Q: What does r2SCAN+rVV10 give for a surface Hf atom (bonded to 6 O and Cl; 2.9 Å below the surface's top heavy atom; one of 3 alike) of chlorinated monoclinic HfO2(-111), with 2.3 terminal Cl and 6.9 bridging Cl per nm²?
A: The smallest bond length d(Hf–O) is 2.04 Å, the largest bonded Hf–O distance is 2.21 Å and the r(Hf-Cl) is 2.57 Å.

Task: estimate the r2SCAN+rVV10 result for a Hf atom (in Cl3H2HfO3Sn; bonded to 2 O and 3 Cl) of the adsorbed product of the step Sn-O-H* + HfCl4 → Sn-O-HfCl3* + HCl (earlier: SnCl4 binds at O-H and loses Cl as HCl, then H2O replaces the grafted group's Cl with OH, releasing HCl (three times)) on SiO2(101) (α-cristobalite, single SiOH: 4.9 nm⁻²) (coverage 0.61 per nm²) (remark: the product may have lower forms).
Answer: smallest bond length d(Hf–O) 1.97 Å, largest bonded Hf–O distance 2.19 Å, smallest bond length d(Hf–Cl) 2.32 Å, largest bonded Hf–Cl distance 2.39 Å and height z (z = 0 at the top heavy atom of the adsorbate-free surface) 2.5 Å